{"formula": "clean (0001) surface of ruthenium", "case": "loss peak (mostly the B-F stretch of F bonded to B) in the infrared difference spectrum (after less before, reacting groups only, field normal to the surface, 20 cm-1 line width) of the step F* + BF2* → BF3 (earlier: BF3 dissociates at its bond to F), cell area 1.0 nm²", "xc": "r²SCAN+rVV10", "remark": "such values missed their lab check in r2SCAN+rVV10; the product may have lower forms", "harmonic frequency [cm^-1]": 1230}